DFT results

zinc metatitanate (P-1)
functional: optB86b-vdW
remark: doubtful: it includes the strain energy of another functional's geometry
formation energy: -2.44 eV/atom
observed: ZnTiO3 (R-3): formation enthalpy -2.681 eV/atom (298 K)

SiGeSb2Se6 (R3)
functional: r2SCAN meta-GGA
remark: doubtful: it includes the strain energy of another functional's geometry
formation energy: -0.32 eV/atom

SrCa7Ni4 (P1)
functional: PET-OMat-S (machine-learned potential)
formation energy: -0.12 eV/atom

AuGa6Ru5 (Immm)
functional: DFT (PBEsol)
formation energy: -0.32 eV/atom

Mg2Mo3O8 (P63mc)
functional: r2SCAN meta-GGA
remark: doubtful: this method may have relaxed the cell to another structure than the given one
formation energy: -2.42 eV/atom

Cs2Se3 (Cmc21)
functional: PET-OMAD-S+D3(BJ) (machine-learned potential)
formation energy: -0.88 eV/atom

As2MgZr2 (P4/mbm)
functional: DFT-LDA
remark: doubtful: it includes the strain energy of another functional's geometry
formation energy: -0.90 eV/atom

La4O10PbSn (P2/m)
functional: DFT (PBEsol)
formation energy: -2.68 eV/atom

Ga2Hf3Ru4Sc3 (I4/mmm)
functional: HSE06 hybrid DFT
formation energy: -0.84 eV/atom

CsRb2S2Se2Ta (Fmm2)
functional: AM05
formation energy: -1.15 eV/atom

AuRh2Zr2 (P4/mbm)
functional: PET-OMAD-S (machine-learned potential)
formation energy: -0.75 eV/atom

Na3AsS4 (Pmn21)
functional: HSE06 hybrid DFT
formation energy: -0.82 eV/atom

CoRuTa (Imma)
functional: r2SCAN meta-GGA
remark: doubtful: it includes the strain energy of another functional's geometry
formation energy: -0.06 eV/atom

FeNi4Zr (F-43m)
functional: r2SCAN meta-GGA
formation energy: -0.27 eV/atom

TaRu5Si4 (P4/mmm)
functional: SOGGA
remark: doubtful: it includes the strain energy of another functional's geometry
formation energy: -0.73 eV/atom

GaGe2Hf3Ir3 (P-62m)
functional: DFT (PBEsol)
formation energy: -0.88 eV/atom

AlHf2N (R-3m)
functional: r2SCAN meta-GGA
formation energy: -1.10 eV/atom

Cu2Ni2Ru (R-3m)
functional: HSE06 hybrid DFT
remark: doubtful: it includes the strain energy of another functional's geometry
formation energy: 0.18 eV/atom

ordered Cd0.2Hg0.8Se0.3S0.5Te0.2 (C2)
functional: PET-OMat-S (machine-learned potential)
formation energy: -0.23 eV/atom

ordered GeS1.5Se0.5 (Cm)
functional: r2SCAN+D3(BJ)
formation energy: -0.39 eV/atom

ordered Bi2S0.5TeSe1.5 (Cm)
functional: DFT-LDA
remark: doubtful: it includes the strain energy of another functional's geometry
formation energy: -0.29 eV/atom

LaCu2InGe (P4/nmm)
functional: DFT (PBEsol)
formation energy: -0.50 eV/atom

ordered In0.375Ga0.125Al0.5As (Pm)
functional: r2SCAN meta-GGA
formation energy: -0.49 eV/atom

Ge2PdZr2 (P4/mbm)
functional: r2SCAN meta-GGA
formation energy: -0.84 eV/atom